compound & space group & case & functional & result \\
\hline
Ni$_{3}$Si (trinickel silicide) & Pm$\bar{3}$m & $\mathrm{Os_{i}}$ diffusion & r2SCAN & net Bader charge of the Os atom in the transition state -1.17 e; transition-state osmium magnetic moment 0 μB; relaxation volume at the saddle point 27.8 Å³; shortest Os–Ni separation in the transition-state geometry 2.21 Å; shortest Os–Si separation in the transition-state geometry 2.26 Å \\
MoN (molybdenum mononitride) & Pnma & $\mathrm{Os_{i}}$ diffusion, lattice constants b < c < a & r2SCAN & Bader charge on Os in the most stable configuration 0.45 e; magnetic moment of Os in the lowest-energy state 0 μB; defect relaxation volume in the ground state 22.5 Å³; d$_{min}$(Os-N) in the lowest-energy configuration 1.90 Å; d$_{min}$(Os-Mo) in the lowest-energy configuration 2.47 Å \\